wurtzite gallium(III) nitride (P6₃mc, #186), nitrogen antisite on the gallium site, in its lowest form at each charge / r2SCAN meta-GGA (remark: not checked against measurements) / defect relaxation volume in charge state +1 at EF = E_VBM: -7.0 Å^3 / relaxation volume of the defect with charge +1, electron chemical potential at the CBM: -1.3 Å^3 / dΔE_f/dε for (001) in-plane biaxial strain (positive in tension), q = +1, εF = 0 at the VBM: 278 meV/% / dE^f/dε under [100] uniaxial tension, charge state +1, EF = EV: 94 meV/%